DFT results

formula	case	functional	remark	Ti 2p3/2 core-level binding energy (CLBE, from the surface's pre-adsorption vacuum level, aligned to one measured peak) [eV]
bare anatase TiO2(101)	surface Ti atom (bonded to 5 O, and to I of the adsorbate; 0.8 Å below the adsorbate-free surface's top heavy atom) beside reacted SiH2I2 (split into H2ISi (on O and Ti) and I (on Ti)), coverage 0.86 per nm²	HSE06 ΔSCF on r2SCAN+rVV10 geometries	its lab check passed, but had no case like this; its calibration, in a metal, may not carry over; other products may be lower; less sure, as electrons probably drifted into a level that the hole pulls down; less sure for a transition metal in a compound	463.40